Calculated properties

tetragonal BiCuOS (bismuth copper oxysulfide) (No. 129); DFT (r2SCAN); static relative permittivity: 102.0